Calculated properties

CdZn3Se3Te (space group Cm), +1.5% uniaxial strain along [001] by r2SCAN meta-GGA => lowest optical phonon frequency at Γ (imaginary shown as negative) 32.23 cm^-1
TiPt2Al (space group Fm-3m), on the lattice of TiCu2Al by DFT (PBEsol) => lowest optical phonon frequency at Γ (imaginary shown as negative) 49.69 cm^-1
Ga3Al3TeSe2S3 (space group P31m), +2% biaxial strain in the (0001) plane by rVV10 => lowest optical phonon frequency at Γ (imaginary shown as negative) 68.00 cm^-1
monoclinic MgCd2Zn4O7 (space group Cm), ε_biax = +1% in the (001) plane by r2SCAN meta-GGA => lowest optical phonon frequency at Γ (imaginary shown as negative) 54.90 cm^-1
monoclinic PbCdSTe (space group Cm), constrained to the PbGeSTe lattice by DFT (PBEsol) => lowest optical phonon frequency at Γ (imaginary shown as negative) 32.00 cm^-1
monoclinic Ag2CdSiSe3Te (space group Cm), ε_biax = +3% in the (100) plane by PET-OMAD-S (machine-learned potential) => lowest optical phonon frequency at Γ (imaginary shown as negative) 30.18 cm^-1
Ba5Ta4O15 (space group P-3m1) by DFT (PBEsol) => lowest optical phonon frequency at Γ (imaginary shown as negative) 64.75 cm^-1, average high-frequency dielectric constant 4.848, mean long-wavelength refractive index 2.202, refractive index difference n_e − n_o -0.115
SrBi2O4 (space group C2/m), -2% uniaxial strain along [001] by r2SCAN+D3(BJ) => lowest optical phonon frequency at Γ (imaginary shown as negative) 36.06 cm^-1